Simulation summary

With PBE, we obtain for $\mathrm{Cd_{Sb}}$ (5-fold site) in a sheet of antimony(III) sulfide (x_Cd = 12.5%) (remark: doubtful) a net spin moment of the cell of 0.227 μB and a largest spin moment on one atom of 0.016 μB.